When a neutral Ir vacancy in tetragonal VIr₂Co (No. 123) (32-atom host supercell) is calculated with r²SCAN, the mean outward shift of the defect site's first shell of neighbours is -0.026 Å and the largest shift of a host atom is 0.086 Å.
When trigonal Ti₃TaAl₂N₂ (No. 156) is calculated with SCAN+rVV10, the density of states within about 0.4 eV of the Fermi level is 0.402 states/eV per atom.
We ran PBEsol on a neutral Te vacancy (site 2 of 2) in rhombohedral ordered LaTe₀.₇₅S₀.₂₅ (No. 166) (32-atom host supercell) and found that its density of states within about 0.4 eV of the Fermi level is 0.668 states/eV per atom.
When the (001) surface of Co2Ge (P4/nmm) (5.8 Å film) is calculated with PBEsol, the work function is 4.62 eV.
We ran HSE06 on the (112̄0) facet of rhombohedral CrAlF₆ (No. 148) (t_film = 9.9 Å) and found that its electron affinity is 5.69 eV.
We ran r²SCAN on trigonal PtAg (No. 164) and found that its formation energy is -0.01 eV per atom.
When hexagonal Y₃NiZn₂Al₃ (No. 189) is calculated with HISS, the density of states within about 0.2 eV of the Fermi level is 0.428 states/eV per atom.
When the (010) facet of orthorhombic CN (No. 58) (t_film = 13.2 Å) is calculated with r²SCAN+D3(BJ) (remark: doubtful: it includes the strain energy of another functional's geometry), the surface energy is 2.46 J/m².